[r²SCAN+U] K₂AgPuCl₈ in P1̄: Ag–Cl nearest-neighbor distance = 2.39 angstrom, Pu–Cl nearest-neighbor distance = 2.57 angstrom, K–Cl nearest-neighbor distance = 3.05 angstrom
[r²SCAN+U] MgV₈(PO₄)₁₂ in P1: P–O nearest-neighbor distance = 1.49 angstrom, V–O nearest-neighbor distance = 1.78 angstrom, Mg–O nearest-neighbor distance = 2.01 angstrom
[r²SCAN+rVV10] ordered Cs₀.₅K₀.₅I in R3̄m: K–I nearest-neighbor distance = 3.54 angstrom, Cs–I nearest-neighbor distance = 3.80 angstrom
[r2SCAN] Pd₂PtIn in P4/mmm: Pd–In nearest-neighbor distance = 2.82 angstrom, Pd–Pt nearest-neighbor distance = 2.82 angstrom